Computed values

At the r2SCAN+rVV10 level, NdAlBi2 (space group P6/mmm, no. 191) shows a formation energy per atom of -0.55 eV atom⁻¹.
At the PBEsol level, Co3Se4 (space group C2/m, no. 12) shows a formation energy per atom of -0.33 eV atom⁻¹. Measurements on Co0.75Se (alloy, γ) find a formation enthalpy of -71.4 kJ/mol (873 K result recalculated to 298 K with estimated heat capacity, isopiestic vapour pressure).
At the r2SCAN+rVV10 level, VTeF (space group Cmc21, no. 36) shows a formation energy per atom of -1.65 eV atom⁻¹.
At the r2SCAN+rVV10 level, NbCo2CdP3 (space group P4/nmm) shows a formation energy per atom of -0.41 eV atom⁻¹.
At the r2SCAN level, Ta3Mo12Co (space group Pm-3m) shows a formation energy per atom of -0.02 eV atom⁻¹.
At the r2SCAN+U level, NiSc2O5 (space group Cmcm, no. 63) shows a formation energy per atom of -2.59 eV atom⁻¹.
According to r2SCAN, MnRuGa6 (space group Pmn21, no. 31) has a formation energy per atom of -0.22 eV atom⁻¹.
According to r2SCAN, BaGe2NbN5 (space group P212121, no. 19) has a formation energy per atom of -0.68 eV atom⁻¹.
At the r2SCAN+rVV10 level, V2Mo3S10 (space group Cmcm, no. 63) shows a formation energy per atom of -1.00 eV atom⁻¹.
At the r2SCAN level, In9B (space group P21/m) shows a formation energy per atom of 0.04 eV atom⁻¹.
According to r2SCAN+U, MnInO2(BO3) (space group P4bm) has a formation energy per atom of -1.91 eV atom⁻¹.
At the r2SCAN level, Fe4Co3Ga (space group P4/mbm, no. 127) shows a formation energy per atom of -0.17 eV atom⁻¹.
According to r2SCAN+rVV10, Mn2Te2Se (space group P-1, no. 2) has a formation energy per atom of -0.57 eV atom⁻¹.
At the HSEsol level, CsBAsO4F (space group P213) shows a formation energy per atom of -2.17 eV atom⁻¹.
According to r2SCAN, Mn3InC (space group Pm-3m, no. 221) has a formation energy per atom of -0.11 eV atom⁻¹.
At the r2SCAN+rVV10 level, VSBr (space group Pmmn, no. 59) shows a formation energy per atom of -1.15 eV atom⁻¹.
According to r2SCAN, Nb2PdSn2 (space group Pbcm, no. 57) has a formation energy per atom of -0.28 eV atom⁻¹.
At the r2SCAN level, Fe8BeB15 (space group P1, no. 1) shows a formation energy per atom of -0.10 eV atom⁻¹.
According to r2SCAN+rVV10, Bi2SiSe5 (space group C2/m, no. 12) has a formation energy per atom of -0.32 eV atom⁻¹.
According to r2SCAN, A15 Nb3Ge (space group Pm-3n) has a formation energy per atom of -0.33 eV atom⁻¹.
According to r2SCAN, Mn2AgAl (space group Fm-3m, no. 225) has a formation energy per atom of -0.04 eV atom⁻¹.
According to r2SCAN, BaMgB8 (space group P4mm, no. 99) has a formation energy per atom of -0.27 eV atom⁻¹.
According to r2SCAN, Mg3NiU2Ru3SbO20 (space group Cmm2, no. 35) has a formation energy per atom of -2.13 eV atom⁻¹.
At the r2SCAN+U level, NiPd2F6 (space group P21, no. 4) shows a formation energy per atom of -1.71 eV atom⁻¹.
According to r2SCAN+rVV10, AlZrMoS5 (space group R-3m) has a formation energy per atom of -1.34 eV atom⁻¹.
At the r2SCAN+rVV10 level, Bi2MoO5 (space group P-1, no. 2) shows a formation energy per atom of -1.60 eV atom⁻¹.
According to r2SCAN, Hf2Mo2N (space group P4/nmm, no. 129) has a formation energy per atom of -0.83 eV atom⁻¹.
According to r2SCAN, YCo3B2 (space group P6/mmm, no. 191) has a formation energy per atom of -0.40 eV atom⁻¹.
According to r2SCAN, SrNbWTe5 (space group P21/m) has a formation energy per atom of -0.69 eV atom⁻¹.
According to r2SCAN, Nb7Ge (space group P4/nmm, no. 129) has a formation energy per atom of -0.13 eV atom⁻¹.
At the r2SCAN level, NiPd6Hg5 (space group P4/mmm, no. 123) shows a formation energy per atom of -0.18 eV atom⁻¹.
At the PBEsol level, HfFeP (space group Pnma) shows a formation energy per atom of -1.15 eV atom⁻¹.